Computed values

| compound | symmetry | functional | remark | K0 [GPa] |
|---|---|---|---|---|
| PtAl₄ | R3̄m, No. 166 | EAM (force field) | doubtful: it relaxed to a cell whose proportions differ from the given one's by over 8% | 101 |
| SrAl2Te4 | I422 | DFT-PBEsol | - | 28 |